Calculated properties

Calculations on a 2D form of TiSSe with GGA-PBE (remark: doubtful) yield a work function of 5.39 eV.

Calculations on N substituting for O (site 4 of 5) in AlPb2NbO6 in Pmm2 (16.7% N) with rSCAN yield a net spin moment of the cell of 1 μB and a largest spin moment on one atom of 0.535 μB.

Calculations on the (10-10) surface plane of ScAlN2 in R-3m (4.4-Å-thick slab) with GGA-PBE yield a theoretical smallest direct gap of 0.149 eV.

Calculations on Mn incorporated on the vanadium sublattice (Mn_{V}) in VCoNiSi3 in R3m (1 in every 4 substituted) with GGA-PBEsol yield a substitution energy of 0.89 eV.

With r²SCAN, we obtain for the (11-20) surface plane of Pb2STe in R-3m (8.7-Å-thick slab) (remark: doubtful: it includes the strain energy of another functional's geometry) a surface energy of 0.26 J/m2.

Calculations on a 2D form of Sn2SSe in Amm2 (N = 2 layers) with rev-vdW-DF2 yield a mean electron effective mass of 0.11 m_e.

Calculations on S incorporated on the Se sublattice (S_{Se}) (site 2 of 2) in 3R-MoSe2 in R3m (1 in every 24 substituted) with DFT-LDA (remark: doubtful: it includes the strain energy of another functional's geometry) yield a substitution energy of -0.63 eV.

With GGA-PBEsol, we obtain for Sc6Y3GaN10 in Amm2 a mean distance from Y to its 6 nearest neighbours of 2.343 Å.

Calculations on a 2D form of WS2 in P6_3/mmc (N = 3 layers) with PBE+D3(BJ) yield a cleavage energy of 0.59 J/m2.

With GGA-PBE, we obtain for the (110) surface plane of IrSn4 in Ccce (8.4-Å-thick slab) a mean distance to the nearest neighbour of 2.694 Å, a distance between the film's outermost nuclei of 7.541 Å and a shortest distance between two atoms of 2.666 Å.

With GGA-PBEsol, we obtain for the (11-20) surface plane of Ga3In2Sb5 in R3m (4.4-Å-thick slab) a surface energy of 0.40 J/m2.

With GGA-PBEsol, we obtain for the (010) surface plane of Pt2Mo-type VNi2 (8.8-Å-thick slab) a density of states within about 0.2 eV of the Fermi level of 1.255 states/eV per atom.

Calculations on the (11-20) surface plane of K4ZnPAs in R3m (5.6-Å-thick slab) with PW91 yield a theoretical smallest direct gap of 0.977 eV.

With SevenNet-l3i5 (machine-learned potential), we obtain for the (100) surface plane of AlNO4 in I-4 (4.6-Å-thick slab) a surface energy of -0.73 J/m2.

Calculations on the (10-10) surface plane of wurtzite InN in P6_3mc (9.2-Å-thick slab) with HSEsol yield an ionization energy of 5.77 eV.

Calculations on the neutral Sb vacancy (V_{Sb}) (next to 3 Al and 1 In) in InAlSb2 in R3m (28-site supercell) with HSE (remark: doubtful) yield a net spin moment of the cell of 1 μB.